Simulation summary

Calculations on the (100) face of tetragonal RhAl8 (I4/mmm, no. 139) (4.2 Å thin film) with r²SCAN+SOC yield an E_surf of 1.17 J m⁻².
With r²SCAN+rVV10, we obtain for the (100) face of monoclinic Ag2Al (C2/m, no. 12) (19.8 Å thin film) (remark: doubtful: it includes the strain energy of another functional's geometry) an E_surf of 1.33 J m⁻².
Calculations on the (110) face of monoclinic Sc2CrF8 (C2/m, no. 12) (5.1 Å thin film) with r²SCAN yield an E_surf of 0.62 J m⁻².
Calculations on the (100) face of monoclinic Mg3Hf2TaN6 (C2/m, no. 12) (6.6 Å thin film) with PBEsol yield an E_surf of 1.36 J m⁻².
With PBEsol, we obtain for the (010) face of monoclinic ordered Hf0.5Zr1.5S3 (C2/m, no. 12) (10.7 Å thin film) an E_surf of 0.77 J m⁻².
With LDA, we obtain for the (101) surface of Rb2PdBr4Cl2 (I4/mmm) (17.6 Å film) (remark: doubtful: it includes the strain energy of another functional's geometry) an E_surf of 0.12 J m⁻².
With r²SCAN+D4, we obtain for the (110) face of cubic Li2CdTl (F-43m, no. 216) (4.8 Å thin film) (remark: doubtful: it includes the strain energy of another functional's geometry) an E_surf of 0.66 J m⁻².
Calculations on the (110) face of tetragonal CaSc4Zn5 (P4/mmm, no. 123) (9.5 Å thin film) with LDA (remark: doubtful: it includes the strain energy of another functional's geometry) yield an E_surf of 1.32 J m⁻².
Calculations on the (010) face of monoclinic La3RuTe (C2/m, no. 12) (8.6 Å thin film) with PET-OMat-S (machine-learned potential) yield an E_surf of 0.62 J m⁻².
Calculations on the (11-20) face of rhombohedral CaLaAsSe (R3m, no. 160) (6.4 Å thin film) with optB88-vdW (remark: doubtful: it includes the strain energy of another functional's geometry) yield an E_surf of 1.21 J m⁻².
With SOGGA, we obtain for the (110) face of tetragonal Ti5Ru3 (P4/mmm, no. 123) (10.8 Å thin film) (remark: doubtful: it includes the strain energy of another functional's geometry) an E_surf of 2.58 J m⁻².
With BEEF-vdW, we obtain for the (110) surface of CaTiF6 (Fm-3m) (11.6 Å film) (remark: doubtful: it includes the strain energy of another functional's geometry) an E_surf of 0.53 J m⁻².
Calculations on the (110) face of tetragonal Ir3Rh5 (P4/mmm, no. 123) (7.6 Å thin film) with HSE06 (remark: doubtful: it includes the strain energy of another functional's geometry) yield an E_surf of 3.08 J m⁻².
With HSE06, we obtain for the (100) face of orthorhombic K3H2F (Immm, no. 71) (7.7 Å thin film) an E_surf of 0.33 J m⁻².
With HSE06, we obtain for the (110) surface of AgSnSb (F-43m) (9.5 Å film) (remark: doubtful: it includes the strain energy of another functional's geometry) an E_surf of 0.50 J m⁻².
With r²SCAN, we obtain for the (010) face of monoclinic MgCd3SSe3 (Cm, no. 8) (6.4 Å thin film) an E_surf of 0.41 J m⁻².
With vdW-DF2, we obtain for the (110) face of cubic Ca2AuBi (Fm-3m, no. 225) (7.9 Å thin film) (remark: doubtful: it includes the strain energy of another functional's geometry) an E_surf of 0.49 J m⁻².
Calculations on the (001) surface of WP4 (C2/c) (5.4 Å film) with r²SCAN yield an E_surf of 1.10 J m⁻².
With PET-MAD-S 1.6+D3(BJ) (machine-learned potential), we obtain for the (100) face of orthorhombic lithium zirconate (Li2ZrO3) (Cmmm, no. 65) (6.3 Å thin film) an E_surf of 1.44 J m⁻².
Calculations on the (11-20) face of trigonal HfTi2C2N (P3m1, no. 156) (7.8 Å thin film) with r²SCAN yield an E_surf of 3.52 J m⁻².
With HSE06, we obtain for the (110) face of tetragonal TaPtZn2 (P4mm, no. 99) (8.0 Å thin film) (remark: doubtful: it includes the strain energy of another functional's geometry) an E_surf of 1.80 J m⁻².
With SG4, we obtain for the (100) face of orthorhombic PdAu2Al6 (Immm, no. 71) (8.5 Å thin film) (remark: doubtful: it includes the strain energy of another functional's geometry) an E_surf of 1.46 J m⁻².
Calculations on the (110) face of cubic CaLaPdAu (F-43m, no. 216) (7.6 Å thin film) with PBEsol yield an E_surf of 0.85 J m⁻².
Calculations on the (11-20) surface of V4InC2Sb (P-6m2) (4.6 Å film) with r²SCAN+SOC (remark: doubtful: it includes the strain energy of another functional's geometry) yield an E_surf of 1.96 J m⁻².
Calculations on the (100) face of monoclinic CrRu2 (C2/m, no. 12) (18.5 Å thin film) with HSEsol (remark: doubtful: it includes the strain energy of another functional's geometry) yield an E_surf of 3.20 J m⁻².
With HSE06, we obtain for the (110) face of tetragonal K5AuI4 (I4/mmm, no. 139) (13.9 Å thin film) an E_surf of 0.09 J m⁻².
Calculations on the (110) face of tetragonal Zr2Pd2AlSb (I-42d, no. 122) (4.4 Å thin film) with r²SCAN yield an E_surf of 1.69 J m⁻².
Calculations on the (10-10) face of rhombohedral TaMo7 (R-3m, no. 166) (5.1 Å thin film) with PET-OMat-S (machine-learned potential) yield an E_surf of 2.79 J m⁻².
Calculations on the (001) face of orthorhombic La3PSe2 (Immm, no. 71) (19.2 Å thin film) with LDA (remark: doubtful: it includes the strain energy of another functional's geometry) yield an E_surf of 0.91 J m⁻².
With HSE06, we obtain for the (110) surface of MgHf2Ir3 (P4/mmm) (4.4 Å film) (remark: doubtful: it includes the strain energy of another functional's geometry) an E_surf of 1.88 J m⁻².
With PBEsol, we obtain for the (0001) face of hexagonal CaMg3Cu3 (P63/m, no. 176) (8.4 Å thin film) an E_surf of 0.89 J m⁻².
Calculations on the (110) face of tetragonal Ca3AgIn2 (P4/mmm, no. 123) (7.8 Å thin film) with r²SCAN yield an E_surf of 0.69 J m⁻².